Computed values

r2SCAN+rVV10 predicts that Rb2CuSbCl6 in Fm-3m has an effective mass of electrons of 0.38 m_e.

r2SCAN+U gives Li4MgNi3O8 in P2/c an effective mass of electrons of 2.00 m_e.

r2SCAN+U+rVV10 gives CsTlMn2Cl6 in C2/c an effective mass of electrons of 3.20 m_e.

r2SCAN+rVV10 gives BaYCuSe3 in Cmcm an effective mass of electrons of 0.58 m_e.

DFT-r2SCAN gives Sr2BiScO6 in Fm-3m an effective mass of electrons of 0.55 m_e.

DFT-r2SCAN gives BiCu2O2(PO4) in Pnma an effective mass of electrons of 9.60 m_e.

r2SCAN+rVV10 predicts that Cs2AgScCl6 in Fm-3m has an effective mass of electrons of 10.00 m_e.

r2SCAN+rVV10 gives RbCuZrSe3 in P21/m an effective mass of electrons of 0.73 m_e.

DFT-r2SCAN predicts that SrP8N14 in Cmcm has an effective mass of electrons of 0.90 m_e.

DFT-r2SCAN predicts that ordered Rb0.5K0.5O3 in C2/m has an effective mass of electrons of 7.60 m_e.

r2SCAN+rVV10 predicts that Mg2In2Se5 in P-3m1 has an effective mass of electrons of 0.16 m_e.

r2SCAN+U predicts that ZnMnIrO6 in P-31c has an effective mass of electrons of 3.20 m_e.

DFT-r2SCAN predicts that Zn2SiS4 in I-42m has an effective mass of electrons of 0.35 m_e.

r2SCAN+rVV10 gives C15H7NO3S in P-1 an effective mass of electrons of 5.30 m_e.

r2SCAN+rVV10 predicts that Tl2PaI4Br2 in C2/m has an effective mass of electrons of 5.60 m_e.

r2SCAN+rVV10 gives Tl2Cd(TeO3)2 in C2/m an effective mass of electrons of 0.61 m_e.